Calculated properties

[r2SCAN meta-GGA] CoAl2 (Fm-3m): ρ = 4.252 g/cm³, mean nearest-neighbor separation = 2.428 angstrom, lattice parameter a = 5.608 angstrom, average distance from the Co site to its 8 nearest neighbors = 2.428 angstrom
[r²SCAN+D3(BJ)] C2H5Cl (P21/c), at 1 GPa: first-shell H bond distance (max.) = 1.090 angstrom, volume change = -8.574 %